DFT results

r2SCAN on HSE06 geometries gives Mn_Si in beta-Si3N4 (charge -2, spin 5/2, about Cs symmetry, nucleus: N with 2 Si at 1.65 Å and 1 Mn at 1.98 Å, 1.98 Å from the atom with the most spin) a ¹⁴N nuclear quadrupole coupling constant of 1.38 MHz and a spin density integrated over the atom's Voronoi cell of 0.093 electrons.